First-principles data

When a H_i center in zinc-blende gallium antimonide (charge +1, C3v symmetry) is calculated with RPBE at r²SCAN's lattice, the bond length H-Sb (at the defect, 64-site cell, one k-point) is 1.784 Å.